Compound  Symmetry  Case  Theory  Calculated energy band gap [eV]  measured
CuAu-ordered Ga2AsSb  P-4m2  -  DFT (LDA)  0.00  GaAs0.5Sb0.5 (alloy, F-43m): band gap = 0.81 eV
diamond-cubic germanium  #227  -  DFT (LDA)  0.29  -
rutile titanium dioxide  #136  biaxially strained by +3% in the (110) plane, cell otherwise fixed  hybrid DFT (HSE06)  3.32  unstrained TiO2 (rutile, P42/mnm): band gap = 3.03 eV
2H-aluminum nitride  -  -  LDA (VWN)  4.21  band gap = 6.0 eV (wurtzite, 300 K)
AlBN2  #164  -  hybrid DFT (HSE06)  3.45  -
Ge3Si3N8  Cc  at 10 GPa  HSE06@PBE  5.46  -
tungsten disulfide  #194  +2% axial strain in the [11-20] direction  GW (G0W0@PBE)  1.33  unstrained WS2 (P63/mmc): band gap = 1.3 eV (approximate)
In4Si3O12  #220  same cell size and shape as Bi4Si3O12  DFT (r2SCAN)  1.43  -